Simulation summary

We ran DFT-PBEsol on the band of the antisymmetric deformation of CH3 bonded to Si (4 modes per cell) at the reacting site before the step O-H* + SiMe3(NMe2) → O-SiMe3* + HNMe2 on trimethylsilylated α-cristobalite SiO₂(101) (2.4 OSiMe3/nm², 2.4 OH/nm²) (1.6 nm² cell) (remark: not checked against measurements; one of several forms of this termination; rough, from few k-points) and found that its infrared intensity per cell, sum of the two in-plane polarizations is 9.3 km/mol.